Crystal; Symmetry; System; Method; Remark; Result; experiment
tetragonal intermetallic CaLaRu2Sn2; P4mm; -; hybrid DFT (HSE06); -; bulk modulus B0 71 GPa; -
trigonal sodium rhodium sulfide (NaRhS2); P-3m1; -; DFT (PBEsol); -; bulk modulus B0 74 GPa; -
orthorhombic MgZn4Se4Te; Imm2; -; PET-MAD-S 1.6 (machine-learned potential); -; "GH 25.77 GPa; Hill-averaged Young's modulus 66.83 GPa; isotropic Poisson ratio (VRH) 0.297; vL (polycrystal) 4.250 km/s; polycrystalline transverse sound velocity 2.285 km/s; Debye temperature from elastic constants 261.4 K"; -
beta-divanadium nitride; P-31m; -; hybrid DFT (HSE06); -; E_form -1.09 eV per atom; formation enthalpy -264.5 kJ/mol, or -0.9138 eV/atom (298 K)
tetragonal ordered CdS0.4Se0.6; I-4m2; -; DFT (r2SCAN); without LO-TO splitting; highest phonon wavenumber at q = 0 (without LO–TO splitting) 276 cm^-1; -
hexagonal cesium scandium oxide (CsScO2); P63/mmc; -; hybrid DFT (HSE06); -; effective mass of electrons 0.42 mₑ; -
tetragonal intermetallic Mn2FeGa; P4/mmm; -; MACE-MPA-0 (machine-learned potential); without LO-TO splitting; highest phonon wavenumber at q = 0 (without LO–TO splitting) 233 cm^-1; -
tetragonal ordered ZnS0.75Se0.25; I4/mmm; -; mBEEF; -; E_form -0.45 eV per atom; -
orthorhombic potassium indium sulfide (KInS); Pnma; -; hybrid DFT (HSE06); -; bulk modulus B0 31 GPa; -
rhombohedral intermetallic Ni6In5Sn; R32; strained +1.5% in shear between [0001] and [1-100]; AM05; -; DOS within ~0.4 eV of EF 0.544 states/eV per atom; -
monoclinic ordered In0.5Ga0.5S; Cm; -; MS1; -; effective mass of electrons 0.30 mₑ; -
monoclinic magnesium tantalum oxide (Mg2Ta2O7); C2/m; -; optB86b-vdW+U; -; theoretical lowest direct bandgap 3.933 eV; -
tetragonal Ga2S2Te; I41md; -; DFT (PBEsol); -; "single-crystal elastic constant C44 21.61 GPa; isotropic Poisson ratio (VRH) 0.209; vL (polycrystal) 3.527 km/s; polycrystalline transverse sound velocity 2.138 km/s; Debye temperature from elastic constants 240.2 K"; -
BaCaV2Ni2Sb4; C222; -; PET-OMat-S (machine-learned potential); -; bulk modulus B0 51 GPa; -
Tl2Ga2AlSb5; R3m; -; HSEsol; -; theoretical band gap 0.00 eV; -
tetragonal yttrium copper phosphide (YCu3P); P4mm; -; DFT (r2SCAN); -; resistivity ρ at 300 K 14.7 μΩ-cm; -